Computed values

IrGa2 (space group C2/m)
functional: r2SCAN
density of states within about 0.2 eV of the Fermi level: 0.229 states/eV per atom

Al2OsB2 (space group P4/mbm)
functional: MGGAC
density of states within about 0.2 eV of the Fermi level: 0.185 states/eV per atom